Computed values

According to rev-vdW-DF2//r2SCAN+rVV10, the reaction Mo(cht)(CO)3 → Mo(cht)(CO)2* + CO* (Mo(cht)(CO)3 = tricarbonyl(cycloheptatriene)molybdenum) at a full inhibitor layer of butanal (bound by butanal → C4H7O* + ½ H2; 4.0 per nm²) on clean (110) surface of tungsten (1.48 nm² surface unit cell) (remark: not checked against measurements; the inhibitors move aside, over an unknown barrier) has an energy change of reaction from isolated reactants to adsorbed products of 0.05 eV.

At the transition-state theory on optB88-vdW//r2SCAN+rVV10 level, the reaction Ru(dmbd)(CO)3 → Ru(dmbd)(CO)2* + CO (Ru(dmbd)(CO)3 = tricarbonyl(2,3-dimethylbutadiene)ruthenium) on pristine amorphous HfO2 (10 Pa gas pressure, 1.19 nm² cell) (remark: r2SCAN+rVV10 missed its lab check on sticking probabilities; a lower path may exist; one patch of a glass that a learned potential made) shows an Arrhenius activation energy referenced to the adsorbed state at 250 °C of 1.24 eV, a decadic logarithm of the rate coefficient in s⁻¹ for reaction out of the adsorbed state at 250 °C of 0.2, a log10 of the back-reaction rate constant in s⁻¹ at 250 °C of 9.8 and a log10 of the reactive uptake coefficient at 250 °C of -7.1.

According to optB88-vdW//r2SCAN+rVV10, the reaction Ru(tmm)(CO)3 → C7H5O3Ru* + H* (by C-H scission; Ru(tmm)(CO)3 = tricarbonyl(trimethylenemethane)ruthenium) at a full inhibitor layer of acetone (bound by acetone → C3H5O* + ½ H2; 4.4 per nm²) on clean (0001) surface of ruthenium (1.57 nm² surface unit cell) (remark: not checked against measurements; an unconfirmed saddle; the inhibitors move aside, over an unknown barrier) has an apparent activation energy relative to the separated reactants of 0.65 eV, an activation barrier relative to the adsorbed state of 1.50 eV and an E_TS(inhibited) − E_TS(uninhibited), each at its best site of 3.38 eV.

According to rev-vdW-DF2//r2SCAN+rVV10, the reaction O-[C3H9Si]* + Hf(NMe2)4 → O-Hf(NMe2)3* + [C3H9Si]NMe2 (Hf(NMe2)4 = tetrakis(dimethylamido)hafnium) at a full inhibitor layer of (dimethylamino)trimethylsilane (bound by SiMe3(NMe2) + H* → SiC3H9* + C2H7N; 2.8 per nm²), less one molecule per cell, on hydroxylated wurtzite ZnO(0001), with 5.6 bridging OH per nm² (1.44 nm² cell) (remark: not checked against measurements; an unconfirmed saddle; the polar slab has an unscreened field) has an apparent activation energy relative to the separated reactants of 0.14 eV and an activation barrier relative to the adsorbed state of 1.41 eV.